Computed values

| crystal | case | method | remark | log10 surface reaction rate constant (s⁻¹, from the adsorbed state, 300 °C) | log10 surface reaction rate constant (s⁻¹, from the adsorbed state, 400 °C) |
|---|---|---|---|---|---|
| α-cristobalite SiO2(101) with 4.9 single silanols per nm² | reaction O-SiH3* + MeOH → O-SiH2(OMe)* + H2 (co-reactant's ligand exchange; following O-H* + SiH3(NiPr2) → O-SiH3* + HNiPr2; the grafted Si is bonded to one O of the surface), 1.63 nm² cell | transition-state theory on rev-vdW-DF2//r2SCAN+rVV10 | r2SCAN+rVV10 missed its lab check on barriers; a higher saddle may lie on the way | -0.5 | 1.1 |